Simulation summary

low-density amorphous InGaZnO₄ (4.75 g/cm³), In atom (neighbours O at 2.03, 2.12 and 2.17 Å; H at 1.71 Å; nearest metal Zn at 3.03 Å; 1.71 Å from the defect) at an O vacancy holding two H (charge 0; as two H on metals; the missing O was bonded to 2 In and 1 Zn; nearest metals In at 2.1 Å, In at 2.5 Å, Zn at 2.5 Å, Zn at 2.6 Å and Zn at 3.7 Å)
functional: LAK ΔSCF on r²SCAN geometries
remark: not checked against measurements; a learned potential made the glass
In 3d core-level shift (CLS) from the mean In binding energy in the pristine film: 0.24 eV

c-indium(III) oxide, hafnium–oxygen defect pair (Hf(In)–Oᵢ), charge -1, on the In site with 6 O at 2.13 to 2.23 Å, atom: In with 7 O at 2.14 to 2.59 Å, 2.1 Å from the defect
functional: r²SCAN ΔSCF
remark: such values missed their lab check, which had only other elements
In 3d core-level shift relative to the same site in the perfect crystal: -0.56 eV
In 3d BE shift referenced to the mean over In sites in the pristine host: -0.55 eV
initial-state contribution to the In 3d core-level shift relative to the same site in the perfect crystal: -0.56 eV
final-state term of the In 3d CLS (referenced to the equivalent site in the defect-free bulk): 0.00 eV